Crystal  Symmetry  Case  Theory  Result
BaTiAs2  P6_3/mmc  +3.6% biaxial (0001) strain at constant perpendicular cell length  TM  DOS near EF (about ±0.2 eV) 0.303 states/eV per atom; ΔE vs. the undeformed cell 24.02 meV per atom; mean in-plane normal stress in the tension-positive convention 4.325 GPa
ScAu4Sn  P6/mmm  -  DFT (r2SCAN)  D_calc 13.56 g/cc; ⟨dNN⟩ 2.822 Å; length of lattice vector a 4.746 Å; cell length c 5.974 Å; mean distance d_avg of the 14 nearest atoms from the Sc site 3.078 Å